Computed values

Within r2SCAN+rVV10, MnZnTe2 in P-4m2 is found to have a total magnetic moment per atom of 0.0 μB per atom.

NbCo4Al in F-43m (uniaxial [001] strain of -0.75%) was studied in DFT-HSE06 (remark: without LO-TO splitting), where its maximum zone-center phonon frequency (no LO-TO splitting) equals 401 cm^-1.

Within DFT-HSE06, ScFe in Pm-3m (remark: doubtful) is found to have an average volume per atom of 18 Å³ per atom.

Within HLE17, Ga2Al3P2As3 in R3m is found to have a direction-averaged hole mass mh (harmonic mean) of 0.266 mₑ.

Within optB86b-vdW, PtPdCd in C2/m is found to have a density of states N(E) averaged over approximately EF ± 0.2 eV of 0.547 states/eV per atom.

CoAg4Sn in C2/m was studied in DFT-r2SCAN, where its ⟨dNN⟩ (Co site, 12-fold coordination) equals 2.889 Å.

Within DFT-PBEsol, TiIr2In in I4/mmm (remark: without LO-TO splitting) is found to have a maximum zone-center phonon frequency (no LO-TO splitting) of 248 cm^-1.

WNi4Al3 in I4/mmm was studied in DFT-r2SCAN, where its average volume per atom equals 12 Å³ per atom.

TiGeO4 in Cmmm was studied in LDA+U, where its average volume per atom equals 10 Å³ per atom.

Sn3S4Te2 in P-3m1 was studied in rVV10, where its formation energy per atom equals -0.3 eV atom⁻¹.

Ga3B2P5 in R3m was studied in HISS+SOC, where its calculated smallest direct gap equals 1.851 eV.

Within DFT-r2SCAN, Sr2PtZn in R3m is found to have a calculated band-gap energy of 0.0 eV.